Within r²SCAN+rVV10 with HSE06 band edges, Ru₂Si (010) (Pnma)/Gd₂Sn₂O₇ (110) (Fd3̄m) (remark: this method failed a lab check: a barrier's change between two metals on one substrate; 4f levels left out) is found to have an electron barrier of 1.33 eV and a hole barrier of 3.23 eV.
Within r²SCAN+rVV10 with HSE06 band edges, Nb₃Si₂ (110) (P4/mbm)/Ba₂CaWO₆ (112) (I4/m) (remark: this method failed a lab check: a barrier's change between two metals on one substrate) is found to have an electron barrier of 0.205 eV and a hole barrier of 4.04 eV.